{"compound": "cubic Co23 Lu6", "space_group": "Fm-3m", "method": "r²SCAN", "total magnetic moment per atom [Bohr magnetons per atom]": 1.2}
{"compound": "orthorhombic Cr1 Mn3 U2", "space_group": "Ama2", "method": "PBE", "total magnetic moment per atom [Bohr magnetons per atom]": 0.1}
{"compound": "BeP2N4", "space_group": "Fd-3m", "method": "PBE", "total magnetic moment per atom [Bohr magnetons per atom]": 0.0}
{"compound": "K3Li2CuSe3", "space_group": "P-4m2", "method": "r²SCAN", "total magnetic moment per atom [Bohr magnetons per atom]": 0.0}